DFT results

Q: What does rev-vdW-DF2 give for hfac* + N2H4* → Hhfac* + NH2NH* on Rh(211) (Hhfac: hexafluoroacetylacetone (enol), hfac: hexafluoroacetylacetonate)?
A: The N-H distance in the transition state (breaking bond) is 1.50 Å, the O-H distance in the transition state (forming bond) is 1.09 Å, the magnitude of the transition state's imaginary frequency (rigid slab) is 339 cm-1, the net Bader charge on the adsorbate in the transition state is -0.81 e and the zero-point correction to the forward barrier is -0.09 eV.

Task: estimate the rev-vdW-DF2 result for the reaction Ti(CH3CH(CH3)O)2(NH3)* → Ti(CH3CH(CH3)O)2(NH2)* + H* on N/Ti-terminated TiN(100) (remark: the barrier may be too low, as DFT didn't follow the whole path).
Answer: N-H distance in the transition state (breaking bond) 1.37 Å, magnitude of the transition state's imaginary frequency (rigid slab) 1154 cm-1, net Bader charge on the adsorbate in the transition state -0.21 e and zero-point correction to the forward barrier -0.15 eV

Q: What does rev-vdW-DF2 give for NH* dissociation into H* and N* on Ru(0001) with 5.9 preadsorbed NH per nm² (1.02 nm² cell)?
A: The N-H distance in the transition state (breaking bond) is 1.50 Å, the magnitude of the transition state's imaginary frequency (rigid slab) is 1103 cm-1, the net Bader charge on the adsorbate in the transition state is -0.75 e and the zero-point correction to the forward barrier is -0.16 eV.

Q: What does rev-vdW-DF2 give for the reaction Ta(CH3O)2(NH)* → Ta(CH3O)2N* + H* on N-terminated ε-TaN(10-11)?
A: The N-H distance in the transition state (breaking bond) is 1.35 Å, the magnitude of the transition state's imaginary frequency (rigid slab) is 1601 cm-1, the net Bader charge on the adsorbate in the transition state is -0.42 e and the zero-point correction to the forward barrier is -0.13 eV.

Q: What does rev-vdW-DF2 give for the reaction CH2NH* → CH2N* + H* on Al-terminated RuAl(100)?
A: The N-H distance in the transition state (breaking bond) is 1.48 Å, the magnitude of the transition state's imaginary frequency (rigid slab) is 644 cm-1, the net Bader charge on the adsorbate in the transition state is -1.95 e and the zero-point correction to the forward barrier is -0.18 eV.

Q: What does rev-vdW-DF2 give for NH3* + F* → NH2* + HF* on the Mo/N-terminated β-Mo2N(001) surface?
A: The N-H distance in the transition state (breaking bond) is 2.29 Å, the H-F distance in the transition state (forming bond) is 0.96 Å, the magnitude of the transition state's imaginary frequency (rigid slab) is 232 cm-1, the net Bader charge on the adsorbate in the transition state is -0.54 e and the zero-point correction to the forward barrier is -0.08 eV.

Task: estimate the rev-vdW-DF2 result for *CH3NHC → *CH3NC + *H over Co(0001).
Answer: N-H distance in the transition state (breaking bond) 1.44 Å, magnitude of the transition state's imaginary frequency (rigid slab) 1323 cm-1, net Bader charge on the adsorbate in the transition state -0.51 e and zero-point correction to the forward barrier -0.19 eV

Task: estimate the rev-vdW-DF2 result for *NHNH → *NHN + *H over Mo(111).
Answer: N-H distance in the transition state (breaking bond) 1.35 Å, magnitude of the transition state's imaginary frequency (rigid slab) 1229 cm-1, net Bader charge on the adsorbate in the transition state -1.21 e and zero-point correction to the forward barrier -0.20 eV

Q: What does rev-vdW-DF2 give for the reaction CH3NH* → CH3N* + H* on Hf/N-terminated HfN(100) (remark: the program warned about an electronic state)?
A: The N-H distance in the transition state (breaking bond) is 1.57 Å, the magnitude of the transition state's imaginary frequency (rigid slab) is 1168 cm-1, the net Bader charge on the adsorbate in the transition state is -1.01 e and the zero-point correction to the forward barrier is -0.21 eV.

Q: What does rev-vdW-DF2 give for the splitting of surface-bound NH into adsorbed hydrogen and nitrogen atoms on Al/Sc-terminated Al3Sc(111)?
A: The N-H distance in the transition state (breaking bond) is 1.47 Å, the magnitude of the transition state's imaginary frequency (rigid slab) is 1453 cm-1, the net Bader charge on the adsorbate in the transition state is -2.13 e and the zero-point correction to the forward barrier is -0.17 eV.

Q: What does rev-vdW-DF2 give for decomposition of surface-bound CHNH to HCN* and H* on Ru/Si-terminated CsCl-type RuSi (110)?
A: The N-H distance in the transition state (breaking bond) is 1.49 Å, the magnitude of the transition state's imaginary frequency (rigid slab) is 1033 cm-1, the net Bader charge on the adsorbate in the transition state is -1.41 e and the zero-point correction to the forward barrier is -0.20 eV.

Task: estimate the rev-vdW-DF2 result for cleavage of hydrogen from surface-bound CH2C(CH2)NH2, with CH2C(CH2)NH and H both staying adsorbed, on CoSi2(111) terminated by silicon.
Answer: N-H distance in the transition state (breaking bond) 1.50 Å, magnitude of the transition state's imaginary frequency (rigid slab) 1173 cm-1, net Bader charge on the adsorbate in the transition state -1.03 e and zero-point correction to the forward barrier -0.21 eV

Q: What does rev-vdW-DF2 give for the reaction NH3* + Cl* → NH2* + HCl* on Mo/Si-terminated tetragonal MoSi2(110)?
A: The N-H distance in the transition state (breaking bond) is 1.68 Å, the H-Cl distance in the transition state (forming bond) is 1.39 Å, the magnitude of the transition state's imaginary frequency (rigid slab) is 320 cm-1, the net Bader charge on the adsorbate in the transition state is -0.71 e and the zero-point correction to the forward barrier is -0.15 eV.

Q: What does rev-vdW-DF2 give for surface decomposition of CHNH2* to CHNH* + H* on the Si termination of TiSi2(111) in the C54 phase?
A: The N-H distance in the transition state (breaking bond) is 1.31 Å, the magnitude of the transition state's imaginary frequency (rigid slab) is 1057 cm-1, the net Bader charge on the adsorbate in the transition state is -1.44 e and the zero-point correction to the forward barrier is -0.18 eV.

Task: estimate the rev-vdW-DF2 result for the elementary step *NH → *H + *N on Cu(111).
Answer: N-H distance in the transition state (breaking bond) 1.69 Å, magnitude of the transition state's imaginary frequency (rigid slab) 1009 cm-1, net Bader charge on the adsorbate in the transition state -0.88 e and zero-point correction to the forward barrier -0.18 eV

Q: What does rev-vdW-DF2 give for CH2NH2(ads) → CH2NH(ads) + H(ads) on Si-terminated PtSi(011) (axes b < a < c)?
A: The N-H distance in the transition state (breaking bond) is 1.51 Å, the magnitude of the transition state's imaginary frequency (rigid slab) is 827 cm-1, the net Bader charge on the adsorbate in the transition state is -0.93 e and the zero-point correction to the forward barrier is -0.21 eV.